First-principles data

Q: What does PBEsol on r²SCAN+rVV10 geometries give for a shorted capacitor of tetragonal (P4mm) PbTiO3 (001) on SrO-ended SrRuO3(001) and under SrO-ended SrMoO3(001) (17 cation planes thick, ending in TiO2, cubic perovskite SrRuO3 and cubic perovskite SrMoO3 strained to fit the film, abrupt single-domain model, polarized away from the top interface, reached by spontaneous reversal from the opposite polarity) (remark: not checked against measurements; carriers spilled into the film in r2SCAN+rVV10, so barriers and fields reflect a pinned band edge, not the interface)?
A: The normal component of the electric field within the film (negative if directed against the polarisation) is -2.8 MV/cm.

Task: estimate the DD-r²SCAN result for Ga on Si's site next to Zr on Si's site in α-quartz SiO2 (P3221) (net spin 1 μB at charge 0 and 0 μB at charge -1) (remark: the pair isn't bound at some charges; such values missed their lab check).
Answer: vertical emission energy for radiative capture of an electron by the defect in charge state 0 5.34 eV, Franck-Condon photoionization energy for electron release from charge -1 8.76 eV, Eem for hole capture at q = -1 (vertical, if radiative) 1.83 eV and vertical absorption energy for exciting a valence band electron to the defect at charge 0 5.24 eV

Task: estimate the r²SCAN on r²SCAN+rVV10 geometries result for a C atom (in CHO2; bonded to H and 2 O) of reacted HCOOH (split into CHO2 (on Ga) and H (on O)) on hydroxylated (010) surface of β-Ga₂O₃ with OH densities of 5.8 nm⁻² (terminal) and 5.8 nm⁻² (bridging) (θ = 0.73 nm⁻²) (remark: other products may be lower).
Answer: initial-state Bader charge of C (no core hole) 1.68 e

Task: estimate the DD-PBE0 on HSE06 geometries result for a F–C defect pair (F_O–C_O) in c-In₂O₃ (charge 0, spin 1/2, about C1 symmetry, nucleus: In with 4 O at 2.11 to 2.23 Å and 1 C at 2.17 Å, 2.17 Å from the atom with the most spin) (remark: this charge is never the stable one).
Answer: Voronoi spin population of the atom 0.018 electrons

Task: estimate the r²SCAN+rVV10 result for a Ga DB (As_2O back-bonded) near Al₂O₃/GaAs(001) with Ga termination (0.5 Å into the GaAs from interface 2, the lower cation-terminated (001) face of GaAs against Al2O3, total charge 0, reaction: Ga• + HF → Ga-F + H) (remark: one path at one site in one model; the released atom ends up bonded, not free; the top is that of the reactants' approach, before the bond breaks; not checked against measurements).
Answer: apparent activation energy relative to the separated neutral dangling bond and gas-phase HF -0.06 eV

Task: estimate the CCSD(T)//ωB97X-D3(BJ) result for the gas-phase protolysis SnH3Cl + H2 → SnH4 + HCl (remark: the same calculation in ωB97M-V missed its lab check on activation energies; its basis overbinds saddles with such heavy atoms, so the barrier is probably too low).
Answer: 298 K activation enthalpy for the singlet channel measured from the separated-reactant asymptote 196.2 kJ mol⁻¹

Task: estimate the DFT-HSE06 result for an O vacancy with 2 H atoms added near the interface between Al₂SiO₅ and GaN(0001) (a-Al₂SiO₅/GaN(0001) Ga-face, interface 1, 0.8 Å into the a-Al₂SiO₅) (remark: one site in one model; a metastable level; the passivant doesn't stay bonded at the defect; its depth differs with its charge; this method missed its lab check).
Answer: ε(+4/+3) − E_VBM, GaN 2.21 eV and ε(+3/+2) − E_VBM, GaN 0.44 eV

Task: estimate the r²SCAN+rVV10//rev-vdW-DF2 result for cyclo[CH₂CH₂CH₂CH₂CH]* + * → cyclo[CH₂CH₂CH₂CHCH]* + H* on Si/Ti-terminated TiSi₂(131) in the C54 structure, Miller indices referred to axes with a < b < c (remark: not checked against measurements).
Answer: reaction energy at infinite separation of the adsorbed species 0.30 eV

Q: What does HSE06//r²SCAN+rVV10 give for the removal of one surface atom as Si(g) on 4H-SiC(112̄0), clean before adsorbing 29.8 O nm⁻² (simulation cell with a 1.07 nm² cross-section parallel to the surface) (remark: not checked against measurements; a rebuilt layer, which a real surface needn't reach; an upper bound)?
A: The removal energy of the most easily removed site found, with surface species providing any ligands is 12.20 eV.

Q: What does PBEsol on rescaled r²SCAN geometries give for vacancy-trapped sulfur in Ti (P6₃/mmc) (relative to the vacancy-free host, S adjacent to 10 Ti, H₂S as S source and H₂ as by-product) (remark: not checked against measurements)?
A: The solution energy E_sol excluding zero-point energy is -1.26 eV and the ΔE_sol (with r2SCAN ZPE correction) is -1.36 eV.

Q: What does HSE06 on r²SCAN geometries give for AlAs (F-43m) (under a constant hydrostatic pressure of 4 GPa, in shear on (111) along [11-2], other stresses relaxed, stress and strain counted from the hydrostatic state) (remark: not checked against measurements)?
A: The τ_ideal (est. at r2SCAN γ_peak) is 5.60 GPa.

Task: estimate the r²SCAN+rVV10 result for a gain peak (mostly the C-O stretch of CO bonded to W; the lower in wavenumber of 2 such) in the infrared difference spectrum (after less before, reacting groups only, field normal to the surface, 20 cm-1 line width) of the step W(CO)5* → W(CO)4* + CO* (earlier: W(CO)6 dissociates at its bond to CO) on clean Ru(0001) surface (cell covering 1.0 square nanometres) (remark: not checked against measurements; the product may have lower forms).
Answer: IR intensity increase ΔI per cell, as one line of the same peak height 54 km/mol

Task: estimate the ωB97X-D3(BJ) result for the transition state for formation of Ir(SiCl₃)(CO)₃ and HCl from IrCl(CO)₃ and SiHCl₃ by homogeneous vapor-phase silylation (step 1 of 2 along the singlet reaction coordinate).
Answer: Ir-Cl internuclear distance for the bond broken in going from reactants to products 2.40 Å, bond order (Mayer) of the Ir–Cl bond broken on going from reactants to products 0.69, H-Si internuclear distance for the bond broken in going from reactants to products 1.58 Å, bond order (Mayer) of the H–Si bond broken on going from reactants to products 0.75, Ir–Si distance (bond formed in the reaction) 2.57 Å and Mayer bond order of the new Ir–Si bond made by the reaction 0.36

Q: What does PBE0-D3(BJ)//ωB97X-D3(BJ) give for the encounter complex for gas-phase conversion of GaF₃ and SiH₂I₂ into GaF₂I and SiH₂FI by ligand exchange (singlet state) (remark: not checked against measurements)?
A: The H − H(separated reactants) at 298 K is -61.6 kJ mol⁻¹.

Q: What does LAK with a full core hole on r²SCAN geometries give for an O atom (of a hydroxyl; neighbours In at 2.11 Å (which has 6 O), Zn at 2.13 Å (5 O); H at 1.008 Å; 1.01 Å from the defect) at interstitial H (charge +1; as a hydroxyl; nearest metals In at 2.5 Å, In at 2.6 Å, Zn at 2.6 Å, In at 2.7 Å and Zn at 2.7 Å) in amorphous mixed oxide of indium, gallium and zinc in the atomic proportions 5:1:3 (broadened by 1 eV, energy scale aligned to the experimental peak of ZnO) (remark: not checked against measurements; a learned potential made the glass)?
A: The O K-edge absorption intensity at the top of peak 1 of 4 (as a cross section) is 0.81 Mb, the absolute height of the 2nd of 4 peaks in the oxygen K-edge absorption spectrum is 0.85 Mb, the O K-edge NEXAFS cross section at the 3rd of 4 maxima is 0.98 Mb and the absolute height of the 4th of 4 oxygen K-edge XAS peaks is 0.97 Mb.

Task: estimate the r²SCAN+rVV10 result for the reaction Hf-N + H2 → Hf-H + H-N of one molecule with one Hf-N bond in Hf₂Si₂O₅N₂ in the amorphous state (at one 2.22 Å bond picked as typical, with the attacked Hf bonded to 3 O and 4 N, and the leaving N to 4 Hf at angles of 94°, 112° and 113° to the bond, with the molecule beside it, before it reacts) (remark: a learned potential made the glass).
Answer: Bader effective charge of the Hf being attacked 2.51 e, Bader charge q(N) of the leaving atom -1.71 e, net atomic charge of the molecule's attacking H from Bader analysis -0.01 e and net Bader charge on the transferring H 0.01 e

Q: What does transition-state theory with Eckart tunneling on ωB97M-V//ωB97X-D3(BJ) give for the gas-phase abstraction B(CH3)3 + OH → B(CH2)(CH3)2 + H2O?
A: The log10 of the fraction of collisions leading to reaction at 100 °C (high-pressure limit) is -3.3, the log10 of the fraction of collisions leading to reaction at 200 °C (high-pressure limit) is -3.3, the log10 of the fraction of collisions leading to reaction at 300 °C (high-pressure limit) is -3.2 and the log10 of the fraction of collisions leading to reaction at 400 °C (high-pressure limit) is -3.2.

Task: estimate the rev-vdW-DF2 result for the band of the O-H stretch of hydrogen-bonded OH bonded to two Hf (the higher in wavenumber of 2 such; one mode per cell) at the reacting site after the step O-H* + O-HfCl3* → (O)2HfCl2* + HCl (earlier: HfCl4 binds at O-H and loses Cl as HCl; one surface proton had also moved) on hydroxyl-covered monoclinic HfO₂(001) with 7.6 bridged OH groups per nm² (cell covering 1.1 square nanometres) (remark: the product may have lower forms).
Answer: avg. bond length (stretching bonds) 0.999 Å

Q: What does RPBE on rescaled r²SCAN geometries give for B migration by the interstitial mechanism in IrO2 (P42/mnm) (remark: not checked against measurements)?
A: The migration energy for three-dimensional diffusion excluding zero-point energy is 2.60 eV and the migration energy Em for three-dimensional diffusion including r2SCAN ZPE is 2.57 eV.

Q: What does DFT-r2SCAN give for interstitial He in Pt (Fm-3m) (most stable site, He next to 2 Pt) (remark: run without spin, though r2SCAN would give the crystal moments)?
A: The d_min(He-Pt) is 1.80 Å and the d(He–nearest ideal Pt site) is 1.40 Å.

Task: estimate the DFT-r2SCAN result for Rh on Ba's site in tetragonal BaTiO3 (P4mm) (remark: the perfect host is probably unstable at 0 K).
Answer: net atomic charge of Rh from Bader analysis, defect charge state +3 1.64 e, net atomic charge of Rh from Bader analysis, defect charge state +2 1.55 e, net atomic charge of Rh from Bader analysis, defect charge state +1 1.29 e, net atomic charge of Rh from Bader analysis, defect charge state 0 0.94 e and net atomic charge of Rh from Bader analysis, defect charge state -1 0.60 e

Task: estimate the DFT-PBEsol result for Cu_2 on clean monoclinic WO₃(001) (unreacted with the surface) (remark: the same calculation in r2SCAN+rVV10 missed its lab check; the two forms lie at unlike depths, so it's no preference of shape).
Answer: relative energy of the upright or heaped isomer with respect to the flat-lying isomer 2.07 eV

Task: estimate the DFT-HSE06 result for a Si dangling bond (backed by two Si and one Ge, a centre of the Pb family) with added Cl near the interface of SiO₂/Si₀.₅Ge₀.₅(001) strained to Si (distance from interface 1 into the Si₀.₅Ge₀.₅: 0.9 Å) (remark: one site in one model).
Answer: net spin magnetic moment in charge state 0 0.00 μ_B, distance from the Cl atom to its nearest bonded neighbor, Si, in the 0 charge state 2.073 Å and IAO partial charge on Cl (charge state 0) -0.27 e

Task: estimate the DFT-r2SCAN result for Si at the Σ13 (431)[1̄11] STGB in bcc W (solute on the roomiest W site, 1.02 nm² of boundary per solute atom) (remark: this method missed its lab check).
Answer: ΔE_seg (bulk W substitutional reference, negative = exothermic segregation) -0.24 eV

Task: estimate the DFT-PBEsol result for the band of the umbrella of CH3 bonded to Al (2 modes per cell) at the reacting site before the step O-H* + O-AlMe2* → (O)2AlMe* + CH4 (earlier: AlMe3 monomer binds at O-H and loses Me as CH4) on amorphous InGaZnO₄ surface carrying 6.9 × 10¹⁴ OH/cm² (cell covering 1.2 square nanometres) (remark: such values missed their lab check in r2SCAN+rVV10; one small patch, and a learned potential made the glass).
Answer: harmonic freq. (intensity-weighted avg.) 1135 1/cm

Q: What does binary-encounter-Bethe (BEB) theory on G0W0 levels//ωB97X-D3(BJ) give for gaseous Fe(CO)4(PH3) (name: tetracarbonyl(phosphine)iron) (remark: not checked against measurements)?
A: The 50 eV total electron ionisation (EI) cross-section is 18.2 Å², the 70 eV total electron ionisation (EI) cross-section is 20.1 Å², the 100 eV total electron ionisation (EI) cross-section is 20.5 Å², the 200 eV total electron ionisation (EI) cross-section is 17.6 Å², the 500 eV total electron ionisation (EI) cross-section is 11.1 Å² and the 1000 eV total electron ionisation (EI) cross-section is 6.91 Å².

Q: What does optB88-vdW//rev-vdW-DF2 give for the reaction CHCCHCCO* → CHCCHC* + CO* on Rh(100) (remark: the same calculation in rev-vdW-DF2 missed its lab check)?
A: The energy barrier for the surface reaction from the adsorbed initial state is 0.62 eV and the transition-state energy relative to the gas-phase reactant is -4.98 eV.

Task: estimate the HSE06 ΔSCF result for a Si atom (bonded to 3 O at 1.61 to 1.63 Å and 1 Si at 2.36 Å; 1.2 Å from the defect's centre; 4.2 Å into the amorphous SiO2 from the interface at the C face (000-1) of 4H-SiC) at an O vacancy (charge 0; 3.4 Å into the amorphous SiO2 from the interface at the C face (000-1) of 4H-SiC) in a stack of nitrided SiO2 on the polar faces of 4H-SiC (remark: atoms' shifts narrowly missed their lab check; one small model of the interface; the frozen core made Si's shifts 12% too large in test molecules).
Answer: Si 2p BE shift vs. the same atom without the defect -0.49 eV

Q: What does r²SCAN+rVV10 + transition-state theory with a kT/h prefactor give for an O vacancy near the interface of amorphous La2O3 on amorphous SiO2 (0.3 Å into the amorphous SiO2 from interface 1, total charge 0, reaction: the O vacancy + H2 → 2 H on its cations) (remark: one path at one site in one model; the H2 is bound to the site; not checked against measurements)?
A: The log10(k_rev/s⁻¹) with zero-point energy correction at 125 °C is 1.6 and the log10(k_rev/s⁻¹) with zero-point energy correction at 400 °C is 6.5.

Q: What does DFT-HSE06 give for a N–C defect pair (Nᵢ–Cᵢ) in diamond cubic Si (total magnetic moment 1 μB for q = 0 and 0 μB for q = -1) (remark: such barriers missed their lab check, and real ones can be far lower)?
A: The classical thermal barrier for electron capture from the 1D configuration-coordinate model, starting charge state 0 is 0.10 eV, the Marcus barrier for conduction-band electron capture by the 0 charge state is 0.10 eV and the Eb (Marcus), hole capture, q = -1 is 1.59 eV.

Task: estimate the r²SCAN with semicore states result for a Ga atom (bonded to 4 O at 1.80 to 1.98 Å) in amorphous mixed oxide of indium, gallium and zinc in the atomic proportions 1:4:1 (defect-free quenched configuration #6) (remark: such values missed their lab check; a learned potential made the glass).
Answer: nuclear quadrupole coupling constant C_Q of ⁷¹Ga 30.4 MHz

Task: estimate the r²SCAN+rVV10 result for one O2 molecule on free-standing monolayer h-BN with a triangular 16-atom hole (ten B and six N) whose 12 rim atoms are replaced by O (weakly bound in the physisorption well above the upper face, relaxed defect asymmetric between its faces).
Answer: height of its centre of mass above the sheet's mid-plane 0.27 Å, in-plane distance from the molecule's centre of mass to the defect centre 0.11 Å, molecular-axis tilt from the membrane normal 90 deg, Bader charge q of the molecule -0.01 e, d_min(O···O), molecule to sheet 3.24 Å and closest O(molecule)···B(sheet) contact 3.82 Å